According to rev-vdW-DF2 on r²SCAN+rVV10 geometries, the reaction Si-O + H2O → Si-OH + H-O of one molecule with one Si-O bond in low-density SiO2 glass (at one 1.63 Å bond picked for a low transition state, with the attacked Si bonded to 4 O, and the leaving O to 2 Si at an angle of 125° to the bond) (remark: barely checked against measurements; the glass is a bond-switching model; probably about 0.2 eV too low, to judge by coupled cluster on molecules) has a ΔE‡ (relative to the separated gas molecule and glass) of 0.44 eV and an Ea (from the molecule's lowest state next to the bond) of 0.95 eV.